DFT results

Q: What does WC give for In3GaSeS3 [Pm, monoclinic]?
A: The hole mass (harmonic mean over directions) is 0.621 m_e.

Task: estimate the LDA result for RbInSnBr6 [P312, trigonal] (remark: doubtful).
Answer: hole mass (harmonic mean over directions) 5.586 m_e

Q: What does r2SCAN+D3(BJ) give for AgGaP2Se5S [P1, triclinic]?
A: The hole mass (harmonic mean over directions) is 0.706 m_e, the highest zone-centre vibration of the computed cell is 530.2 cm⁻¹ and the energy of mixing from AgGaP2S6 and AgGaP2Se6 in the C2 structure is 1.912 meV/atom.

Task: estimate the AK13 result for Au8SF6 [R-3] (remark: doubtful: the gap is so narrow that the bands may be inverted).
Answer: hole mass (harmonic mean over directions) 0.924 m_e

Task: estimate the WC result for LiZrPdGa [F-43m, cubic].
Answer: hole mass (harmonic mean over directions) 0.723 m_e

Q: What does SCAN+rVV10 give for ordered Sc0.5In0.5N [Pmma, orthorhombic]?
A: The hole mass (harmonic mean over directions) is 0.746 m_e.

Task: estimate the BEEF-vdW result for Mg2CuGaTe4 [I-42m, tetragonal].
Answer: hole mass (harmonic mean over directions) 0.350 m_e

Q: What does mBJ give for Li2LaYTe4 [P2/m, monoclinic]?
A: The hole mass (harmonic mean over directions) is 0.702 m_e.

Task: estimate the r2SCAN+rVV10 result for SrMg5Sb4 [P-3m1].
Answer: hole mass (harmonic mean over directions) 0.237 m_e

Q: What does PBEsol give for BaSiSe3 [C2/m, monoclinic] (remark: doubtful)?
A: The hole mass (harmonic mean over directions) is 0.760 m_e.

Task: estimate the vdW-DF3-opt2 result for CaBiTe3 [C2/m, monoclinic].
Answer: hole mass (harmonic mean over directions) 0.327 m_e

Task: estimate the TASK result for silver metagermanate (Ag2GeO3) [Cc, monoclinic] (remark: doubtful).
Answer: hole mass (harmonic mean over directions) 3.303 m_e

Task: estimate the rVV10 result for MgSn2GeO4 [I4mm, tetragonal].
Answer: hole mass (harmonic mean over directions) 1.915 m_e and highest zone-centre vibration of the computed cell 545.7 cm⁻¹

Task: estimate the TASK result for AuSiAs [R3m, rhombohedral] (remark: doubtful).
Answer: hole mass (harmonic mean over directions) 0.202 m_e

Task: estimate the mBEEF result for K2Mg2PAs [P4mm, tetragonal] (remark: doubtful).
Answer: hole mass (harmonic mean over directions) 0.784 m_e

Q: What does PBEsol give for Al2B3N4P [Imm2, orthorhombic] (remark: doubtful)?
A: The hole mass (harmonic mean over directions) is 0.385 m_e.